DFT results

Q: What does r2SCAN+rVV10 give for HfO₂ in the orthorhombic Pbcn structure (lattice-matched to the polar phase's (001) plane under -3% biaxial strain, in its own preferred orientation by energy)?
A: The average Bader charge of Hf is 2.73 e and the average Bader charge of O is -1.37 e.